Simulation summary

Calculations on AuSnSb in F-43m with DFT-PBEsol yield a lowest optical phonon at the zone centre (negative if imaginary) of 93.28 cm⁻¹.

With MACE-MPA-0 (machine-learned potential), we obtain for Ca3Sb2P in P-62m a lowest optical phonon at the zone centre (negative if imaginary) of 57.05 cm⁻¹.